Calculated properties

Within LAK on r2SCAN geometries, InGaZnO4 (R3m) with H on 1% of the O sites (4.9×10²⁰ cm⁻³) (crystal with Ga and Zn in separate layers, periodic array of neutral dopants, site beside 1 Ga and 3 Zn, at the undoped r2SCAN lattice, no spin-orbit coupling) (remark: not checked against measurements) is found to have an rms electron–impurity matrix element times supercell volume at momentum transfer 0.50 Å⁻¹, 0.80 eV from the band edge of 110 eV Å³. AlP (F-43m) with Te on 1.56% of the P sites (3.8×10²⁰ cm⁻³) (periodic array of neutral dopants, at the undoped r2SCAN lattice, no spin-orbit coupling) was studied in r2SCAN meta-GGA (remark: not checked against measurements), where its rms electron–impurity matrix element times supercell volume at momentum transfer 1.15 Å⁻¹, 0.00 eV from the band edge equals 110 eV Å³. scandium-doped InAs (F-43m) with a dopant concentration of 2.8×10²⁰ atoms/cm³ (1.56% of the indium replaced) (non-SOC calculation, ordered array of charge-neutral dopants, undoped r2SCAN+rVV10 cell parameters) was studied in TASK on r2SCAN geometries (remark: not checked against measurements), where its rms electron–impurity matrix element times supercell volume at momentum transfer 0.45 Å⁻¹, 1.25 eV from the band edge equals 130 eV Å³. 2H-MoTe2 (P63/mmc) with W on 4.17% of the Mo sites (5.4×10²⁰ cm⁻³) (bulk layered crystal, periodic array of neutral dopants, at the undoped r2SCAN+rVV10 lattice, no spin-orbit coupling) was studied in TASK on r2SCAN+rVV10 geometries (remark: not checked against measurements), where its rms electron–impurity matrix element times supercell volume at momentum transfer 0.59 Å⁻¹, 0.02 eV from the band edge equals 3 eV Å³. Within LAK on r2SCAN geometries, chlorine-doped α-Ga2O3 (R-3c), 4.17% O-site substitution, 2.6×10²¹ cm⁻³ (neutral dopants on a regular lattice, r2SCAN cell of the dopant-free crystal, SOC off) (remark: not checked against measurements) is found to have an rms electron–impurity matrix element times supercell volume at momentum transfer 0.86 Å⁻¹, 1.91 eV from the band edge of 5 eV Å³. tellurium-doped GaP (F-43m) with a dopant concentration of 7.7×10²⁰ atoms/cm³ (3.12% of the phosphorus replaced) (neutral dopants on a regular lattice, r2SCAN cell of the dopant-free crystal, SOC off) was studied in r2SCAN meta-GGA (remark: not checked against measurements), where its rms electron–impurity matrix element times supercell volume at momentum transfer 1.15 Å⁻¹, 0.03 eV from the band edge equals 98 eV Å³. Within LAK on r2SCAN geometries, C-substituted Si3Ge (P-4m2, 0.521% of Si atoms replaced, dopant density 1.9×10²⁰ cm⁻³) (ordered alloy, q = 0 dopants in a periodic supercell, 4 Si first neighbours, undoped-host r2SCAN lattice parameters, -42m site symmetry, scalar-relativistic) (remark: not checked against measurements; another form is close in energy, and other methods may prefer it) is found to have an rms electron–impurity matrix element times supercell volume at momentum transfer 0.40 Å⁻¹, 0.20 eV from the band edge of 28 eV Å³. phosphorus-doped GaSb (F-43m) with a dopant concentration of 5.5×10²⁰ atoms/cm³ (3.12% of the antimony replaced) (non-SOC calculation, ordered array of charge-neutral dopants, undoped r2SCAN+rVV10 cell parameters) was studied in TASK on r2SCAN geometries (remark: not checked against measurements), where its rms electron–impurity matrix element times supercell volume at momentum transfer 0.89 Å⁻¹, 0.14 eV from the band edge equals 120 eV Å³.